{"formula": "GeSi13", "sg": "No. 5", "case": "neutral antisite germanium on the silicon sublattice (site 2 of 7), 56-site supercell", "xc": "DFT (PBEsol)", "average outward displacement of the defect's nearest neighbors [Å]": 0.038, "greatest distance moved by any host atom [Å]": 0.039}